compound  space group  case  functional  result
TiNiAl$_{4}$  No. 38  (010) slab, 5.9 Å slab  rSCAN  density of states within about 0.2 eV of the Fermi level 0.642 states/eV per atom
InGa$_{5}$P$_{3}$As$_{3}$  No. 6  phosphorus-site germanium (Ge$_{P}$) (site 2 of 3), 1 in every 6 substituted  DFT (PBEsol)  substitution energy 1.30 eV
MnS  R-3m  neutral S interstitial, 28-atom cell  DFT (PBEsol)  largest shift of a host atom 1.058 Å
TaNbCN  No. 160  -  optB88-vdW  calculated band gap 0.00 eV